Calculated properties

PBEsol predicts that the (100) surface of monoclinic ordered TiSi0.5Ge0.5 (C2/m) (4.3-Å-thick slab) has an electronic density of states near the Fermi level (within about 0.2 eV) of 0.544 states/eV per atom.

PBE predicts that trigonal Pt4AlTlP3I3 (P3m1) has an electronic density of states near the Fermi level (within about 0.4 eV) of 0.431 states/eV per atom.

PBE+D3(BJ) gives vanadium replacing tin in trigonal TiSnS4 (P3m1) (substituted fraction x = 1/4) (remark: doubtful) a substitution energy E_sub of -0.72 eV.

PBE gives the (010) surface of orthorhombic TiVO4 (Cmmm) (13.2-Å-thick slab) a surface formation energy of 0.21 J m-2.